We ran DFT (r2SCAN) on an O atom (bonded to 2 In, 1 Ga and 1 Zn; 3.59 Å from the defect) at interstitial H (charge -1; as H on metal; nearest metals In at 1.8 Å, In at 1.9 Å, Ga at 3.1 Å, Ga at 3.2 Å and Zn at 3.4 Å) in non-crystalline InGaZnO4 (remark: not checked against measurements; a learned potential made the glass; usually not the lowest form at this charge; includes a lasting rearrangement of the glass; without the cell's charged background, about 0.2 eV higher per unit of positive charge; with the core hole its sign may differ) and found that its initial-state chemical shift of the O 1s binding energy from its mean in the defect-free film is 0.20 eV and its defect-induced initial-state shift in the O 1s binding energy of the same atom is -0.28 eV.
We ran DFT (r2SCAN) on an O atom (bonded to 1 In, 1 Ga and 1 Zn; 3.24 Å from the defect) at an O vacancy holding one H (charge -1; as H on metal; the missing O was bonded to 1 In, 1 Ga and 1 Zn; nearest metals Zn at 1.8 Å, In at 1.8 Å, In at 2.8 Å, In at 2.9 Å and Ga at 3.1 Å) in amorphous In-Ga-Zn oxide (In:Ga:Zn = 4:2:3) (remark: not checked against measurements; a learned potential made the glass; metals trap two of the electrons, and in HSE06 such forms are almost never as stable as charge +1; without the cell's charged background, about 0.2 eV higher per unit of positive charge; with the core hole its sign may differ) and found that its initial-state chemical shift of the O 1s binding energy from its mean in the defect-free film is 0.02 eV and its defect-induced initial-state shift in the O 1s binding energy of the same atom is 0.30 eV.